Ga₂PtRh₃ in No. 10, +3% biaxial strain parallel to (001), zero out-of-plane strain; DFT-PBEsol; lowest zone-centre optic mode frequency (negative when imaginary): 57.99 1/cm
CuPt₂Co in No. 123; DFT-PBEsol; lowest zone-centre optic mode frequency (negative when imaginary): 87.68 1/cm
niobium diphosphide in No. 12, +1% biaxial strain parallel to (001); DFT (r2SCAN); lowest zone-centre optic mode frequency (negative when imaginary): 169.0 1/cm
AlGa₂N₂P in No. 156; DFT-PBEsol; lowest zone-centre optic mode frequency (negative when imaginary): 54.38 1/cm
AlFeCo₂ in No. 225, -0.75% [111] uniaxial strain; DFT-PBEsol; lowest zone-centre optic mode frequency (negative when imaginary): 248.9 1/cm
ordered Cd₀.₂₅Hg₀.₇₅S₀.₇₅Te₀.₂₅ in No. 31; DFT-PBEsol; lowest zone-centre optic mode frequency (negative when imaginary): 20.74 1/cm
ZnMoTiHf in No. 216; PET-OMat-S (machine-learned potential); lowest zone-centre optic mode frequency (negative when imaginary): 149.2 1/cm
rock-salt barium telluride, +3% biaxial strain parallel to (110), zero out-of-plane strain; rev-vdW-DF2; lowest zone-centre optic mode frequency (negative when imaginary): 76.34 1/cm
Sn3GeS2Se6 in P3m1; rVV10; lowest zone-centre optic mode frequency (negative when imaginary): 15.87 1/cm
ordered Cs₁.₅K₀.₅Te in No. 115; DFT (r2SCAN); lowest zone-centre optic mode frequency (negative when imaginary): 34.43 1/cm
TlNaSe₂ in No. 160; DFT-PBEsol; lowest zone-centre optic mode frequency (negative when imaginary): 61.14 1/cm
C₅P₄ in No. 161; HSE06+D3(BJ); lowest zone-centre optic mode frequency (negative when imaginary): 35.70 1/cm
Mo₂Ti₂N₃ in No. 12; DFT-PBEsol; lowest zone-centre optic mode frequency (negative when imaginary): 130.8 1/cm; λep: 0.955; electron mean free path at 300 K: 2.135 nm
indium arsenate in No. 88; hybrid DFT (HSE06); lowest zone-centre optic mode frequency (negative when imaginary): 110.6 1/cm
AlLa₃C in No. 221; PET-OMat-S (machine-learned potential); lowest zone-centre optic mode frequency (negative when imaginary): -135.2 1/cm
TiCu2Pt in P4mm; MACE-MPA-0 (machine-learned potential); lowest zone-centre optic mode frequency (negative when imaginary): 92.76 1/cm
TiVCo2Bi2 in P-4m2, on the lattice of TiVCo2Sb2; DFT (r2SCAN); lowest zone-centre optic mode frequency (negative when imaginary): 62.44 1/cm
Ag₂NiSi in No. 119; PET-OMat-S (machine-learned potential); lowest zone-centre optic mode frequency (negative when imaginary): -43.30 1/cm
WMoS4 in R3m; r²SCAN+rVV10; lowest zone-centre optic mode frequency (negative when imaginary): 27.66 1/cm
CaCsSbCl₆ in No. 149; DFT (r2SCAN); lowest zone-centre optic mode frequency (negative when imaginary): 29.38 1/cm; average high-frequency dielectric constant: 2.711; n∞ (orientational average): 1.646; birefringence Δn (ne − no): -0.106
NbNiGe in I4/mmm; DFT-PBEsol; lowest zone-centre optic mode frequency (negative when imaginary): 121.2 1/cm; ab-plane electron-phonon resistivity at 300 K: 47.55 uOhm cm; phonon-limited electrical resistivity ρc at 300 K: 25.11 uOhm cm; λep: 0.251; electron mean free path at 300 K: 4.580 nm
PtTa₅ in No. 65; DFT-PBEsol; lowest zone-centre optic mode frequency (negative when imaginary): 84.33 1/cm
Sn₃S in No. 167; DFT (r2SCAN); lowest zone-centre optic mode frequency (negative when imaginary): -130.2 1/cm
Ca2CdNSb in P4/mmm; DFT-PBEsol; lowest zone-centre optic mode frequency (negative when imaginary): 41.13 1/cm
Mg2HfZr7Zn2 in I4mm, +1% uniaxial strain along [001]; MACE-MPA-0 (machine-learned potential); lowest zone-centre optic mode frequency (negative when imaginary): 66.21 1/cm
PdTa in No. 129, +3% biaxial strain parallel to (001); hybrid DFT (HSE06); lowest zone-centre optic mode frequency (negative when imaginary): 132.7 1/cm
Ag₂CaGeS₄ in No. 23; SevenNet-0 (machine-learned potential); lowest zone-centre optic mode frequency (negative when imaginary): 47.77 1/cm
LaScGa2 in P4/mmm; DFT (r2SCAN); lowest zone-centre optic mode frequency (negative when imaginary): 82.89 1/cm
L12 GaFe₃; hybrid DFT (HSE06); lowest zone-centre optic mode frequency (negative when imaginary): 193.0 1/cm
AlCuTa in No. 74; MACE-MPA-0 (machine-learned potential); lowest zone-centre optic mode frequency (negative when imaginary): 94.99 1/cm
ordered Si₂.₅Ge₁.₅C in No. 160, at 4 gigapascals; MACE-MPA-0 (machine-learned potential) (remark: doubtful: it relaxed to a cell whose proportions differ from the given one's by over 8%); lowest zone-centre optic mode frequency (negative when imaginary): 42.26 1/cm
RhSrKH₆ in No. 216; r²SCAN+D3(BJ)-ATM; lowest zone-centre optic mode frequency (negative when imaginary): 124.6 1/cm; average high-frequency dielectric constant: 3.424; n∞ (orientational average): 1.850; birefringence Δn (ne − no): 0.000